Computed values

| Formula | Theory | Remark | Jump rate per path over the step edge to the lower terrace at 25 °C [s⁻¹] | Jump rate per path over the step edge to the lower terrace at 100 °C [s⁻¹] | Jump rate per path over the step edge to the lower terrace at 250 °C [s⁻¹] | Jump rate per path over the step edge to the lower terrace at 400 °C [s⁻¹] |
|---|---|---|---|---|---|---|
| isolated Cr adatom at the B-type step (triangular microfacet) on Ru(0001) | transition-state theory on PBEsol | the same calculation in r2SCAN+rVV10 missed its lab check on barriers; functionals disagree on its spin | 840 | 89000 | 1.8e+07 | 3.5e+08 |